DFT results

r2SCAN+rVV10 predicts that the etch step (*O)SiF2(CH3) + HF(g) + NH3(g) → *OH + NH3(g) + SiF3(CH3)(g) (HF breaking the last Si-O back bond, with NH3 as the proton's relay) on hydroxylated α-cristobalite SiO$_{2}$(101) (4.9 OH/nm², single silanols) (1.63 nm² cell) (remark: this method missed its lab check on barriers; a barrierless path may exist; a higher saddle may lie on the way; the saddle covers only a later part of the step) has a ΔE$_{TS}$ vs. isolated reactants of -1.10 eV.